DFT results

hybrid DFT (HSE06) predicts that the (110) surface of RhAuCuZn (space group F-43m) (6.4 Å film) has a computed band gap of 0.00 eV. DFT (PBEsol) predicts that the (001) surface plane of LaPtAl (space group #62) (15.6 Å film) has a computed band gap of 0.00 eV.